* BaSr2In6O12 in P-6: HSE06 hybrid DFT calculated smallest valence-to-conduction band separation at the same k-point 3.56 eV, calculated band gap including spin-orbit coupling 3.45 eV